Computed values

1. NbSnS2Se2 (space group P-3m1), Bi substituting for Sn, 1 in 4: optB88-vdW (remark: doubtful: it includes the strain energy of another functional's geometry) energy of substitution 1.0 eV
2. Ga₂AlBAs₄ (space group #8), sulfur replacing arsenic (site 1 of 4), 1 in every 36 substituted: PET-OMAD-S (machine-learned potential) energy of substitution -0.8 eV